(110)-oriented HfZrZn surface (I4mm, No. 107), 4.5 Å slab by PBEsol → density of states within about 0.2 eV of the Fermi energy 1.534 states/eV per atom
(11-20)-oriented RuNiGe4 surface (R-3m, No. 166), 4.1 Å slab by PBEsol → density of states within about 0.2 eV of the Fermi energy 0.462 states/eV per atom
WMoGeSi3 (Amm2, No. 38) by LDA → density of states within about 0.2 eV of the Fermi energy 0.105 states/eV per atom
(100)-oriented CaGa surface (Cmcm, No. 63), 5.9 Å slab by PBEsol → density of states within about 0.2 eV of the Fermi energy 0.427 states/eV per atom
(001)-oriented Hf2ZrCN2 surface (I4/mmm, No. 139), 13.9 Å slab by PBEsol → density of states within about 0.2 eV of the Fermi energy 0.260 states/eV per atom
(110)-oriented NiCuSe2S2 surface (P2/m, No. 10), 5.8 Å slab by PBE → density of states within about 0.2 eV of the Fermi energy 0.588 states/eV per atom
(110)-oriented L10 PdAu surface, 8.0 Å slab by PBE+SOC (remark: doubtful) → density of states within about 0.2 eV of the Fermi energy 0.953 states/eV per atom
HfTiN2 (P4/mmm), (110) surface, 4.3 Å film by LDA → density of states within about 0.2 eV of the Fermi energy 0.518 states/eV per atom
(111)-oriented NiTi2 surface (Fm-3m, No. 225), 13.3 Å slab by PBE → density of states within about 0.2 eV of the Fermi energy 1.649 states/eV per atom
Ge2SiC (P3m1, No. 156) by PBE → density of states within about 0.2 eV of the Fermi energy 0.201 states/eV per atom
(010)-oriented ordered WGe0.5Si1.5 surface (Amm2, No. 38), 6.9 Å slab by PBE (remark: doubtful) → density of states within about 0.2 eV of the Fermi energy 0.624 states/eV per atom
rock-salt InP (Fm-3m), (110) surface, 3.9 Å film by PBEsol → density of states within about 0.2 eV of the Fermi energy 0.312 states/eV per atom
Li3InGa (R3m, No. 160) by AM05 → density of states within about 0.2 eV of the Fermi energy 0.201 states/eV per atom
(10-10)-oriented MnNbP2 surface (P-3m1, No. 164), 5.6 Å slab by PBEsol → density of states within about 0.2 eV of the Fermi energy 0.759 states/eV per atom, spin polarization ratio near the Fermi energy -26.43 %, largest single-site spin moment (m_max) 2.615 Bohr magnetons
B4N2AsP (R3m, No. 160) by BLYP → density of states within about 0.2 eV of the Fermi energy 0.035 states/eV per atom
CoCu4, (100)-oriented film, ~7 Å thick ({211} of the parent cubic lattice), outermost Cu replaced by Ru by PBEsol → density of states within about 0.2 eV of the Fermi energy 0.935 states/eV per atom, spin polarization ratio near the Fermi energy -26.84 %, largest single-site spin moment (m_max) 1.504 Bohr magnetons
Heusler ZrCu2Al (Fm-3m, No. 225) by PBE → density of states within about 0.2 eV of the Fermi energy 0.310 states/eV per atom, average electron speed at the Fermi level 7.190 10⁵ m/s
TiNbRu4Al2 (R-3m), (10-10) surface, 6.2 Å film by PBE → density of states within about 0.2 eV of the Fermi energy 0.662 states/eV per atom
(11-20)-oriented PdPtSbBi surface (P3m1, No. 156), 8.4 Å slab by PBEsol (remark: doubtful) → density of states within about 0.2 eV of the Fermi energy 0.331 states/eV per atom
LaTe3 (Cmcm, No. 63) by PBEsol+D3(BJ) → density of states within about 0.2 eV of the Fermi energy 0.257 states/eV per atom
PtPdGeSi (Pmn21), (100) surface, 7.1 Å film by PBEsol → density of states within about 0.2 eV of the Fermi energy 0.394 states/eV per atom
auricupride (AuCu3), (111) surface plane, 10.9 Å slab by PBE+D3(BJ) (remark: doubtful) → density of states within about 0.2 eV of the Fermi energy 0.411 states/eV per atom
(001)-oriented Ti2Pd3 surface (Cmcm, No. 63), 9.3 Å slab by PBE → density of states within about 0.2 eV of the Fermi energy 0.983 states/eV per atom
alpha-WSi2 by r²SCAN+SOC → density of states within about 0.2 eV of the Fermi energy 0.069 states/eV per atom